DFT results

Crystal; Space group; Case; Method; Remark; Enthalpy of formation [eV/atom]; experiment
CdS; P3m1; -; DFT (PBEsol); -; -0.64; CdS (ZnS type): formation enthalpy = -162 kJ/mol
STe5Zn6; #156; -; rSCAN; doubtful: it includes the strain energy of another functional's geometry; -0.58; -
AuPSn; #5; -; SevenNet-0 (machine-learned potential); doubtful: it relaxed to a cell whose proportions differ from the given one's by over 8%; -0.12; -
Ag3Al; #221; -; DFT-LDA; -; -0.10; -
Pb3Zn3S2Se4; P-3m1; -; DFT-LDA; doubtful: it includes the strain energy of another functional's geometry; -0.44; -
MoNb3Ru2; #123; -; hybrid DFT (HSE06); doubtful: it includes the strain energy of another functional's geometry; -0.36; -
HfSn2S5Se; Cm; -; vdW-DF-cx; doubtful: it includes the strain energy of another functional's geometry; -0.89; -
SnV2S2Se4; C2/m; -; r²SCAN+D3(BJ); -; -0.60; -
Ba3Ni; Cmmm; -; DFT (r2SCAN); -; 0.08; -
SnGaH5; Immm; -; DFT (r2SCAN); -; 0.35; -
Sc4CGa2; I4/mmm; -; DFT (r2SCAN); -; -0.64; -
NiSiZr; #189; -; PET-OMat-S (machine-learned potential); -; -0.83; -
FOSm; #166; -; SevenNet-0 (machine-learned potential); -; -3.83; -
Al2B2GaP5; #160; -; PET-MAD-S 1.6 (machine-learned potential); -; -0.35; -
C4HfMoTi2; #12; -; rMS-RPBEl; doubtful: it includes the strain energy of another functional's geometry; -0.69; -
Al4CuNi2Pt; #99; -; vdW-DF-cx; doubtful: it includes the strain energy of another functional's geometry; -0.58; -
Cl6KRbSn; #82; -; hybrid DFT (HSE06); -; -1.59; -
TiMnIrRu; P-43m; -; DFT (PBEsol); -; -0.41; -
OsPbSn; #46; -; PET-OMat-S (machine-learned potential); -; 0.38; -
CuSbTe3; Cmc21; -; optB86b-vdW; doubtful: it includes the strain energy of another functional's geometry; 0.00; -
HfSn2PtS8; C2/m; -; PET-OMAD-S (machine-learned potential); -; -0.68; -
VMo3B4; Cmc21; Cmc21 order with 40% unlike pairs; DFT-LDA; doubtful: it includes the strain energy of another functional's geometry; -0.65; -
AlB5N5P; #187; -; rev-vdW-DF2; -; 0.94; -
O6UV2; #12; -; DFT (PBEsol); -; -2.74; -